Formula, System, Theory, Remark, Initial-state Bader charge of Mo (no core hole) [e], "Bader charge on Mo in the core-hole state, including the charge of the hole [e]"
bare Mo(110), "surface Mo atom (bonded to H and 10 Mo; level with the adsorbate-free surface's top heavy atom; one of 3 alike) beside reacted HI (split into I (on Mo) and H (on Mo)), coverage 0.89 per nm²", r2SCAN on r2SCAN+rVV10 geometries, other products may be lower, 0.08, -0.35